According to DFT (r2SCAN), trigonal HfCr3Al2C2 [No. 156] has a formation energy per atom of -0.18 eV/atom.
At the SCAN+rVV10 level, Hf4Zr2CoBi2 [Amm2] shows a formation energy per atom of -0.42 eV/atom.
At the PBEsol+DMFT level, trigonal NbPt4Se8Te2 [No. 156] (under 0.5 GPa) shows a largest lasting magnetic moment of any d shell in the paramagnetic regime of 0.299 μ_B, a largest instantaneous d-shell magnetic moment of 1.770 μ_B and a quasiparticle mass enhancement 1/Z of 1.125.
According to DFT (PBEsol), tetragonal Fe7Au9 [No. 139] (remark: not the ground state) has a DOS within ~0.4 eV of EF of 0.904 states/eV per atom, a spin polarisation in the vicinity of the Fermi level of -4.91 % and a maximum site-projected spin moment of 3.118 μ_B.
According to PET-OMat-S (machine-learned potential), triclinic Fe10MnCo [No. 2] has a minimum optical phonon frequency ω_min at the Γ point (imaginary modes negative) of 169.3 cm^-1.
At the DFT (r2SCAN) level, tetragonal Au3Hg2In3Se8 [No. 81] shows a crystal density of 7.263 g/cm^3, an average nearest-neighbor distance of 2.621 Å, a unit-cell edge length a of 6.094 Å, a c of 12.12 Å and a ⟨dNN⟩ (Au site, 4-fold coordination) of 2.609 Å.
At the DFT (r2SCAN) level, monoclinic ordered Hf0.75Zr0.25O2 [No. 9] shows an average electron effective mass of 0.98 m_e.
According to DFT (PBEsol), orthorhombic Ca4ZnCu5Ga2 [No. 38] has a DOS within ~0.4 eV of EF of 0.442 states/eV per atom.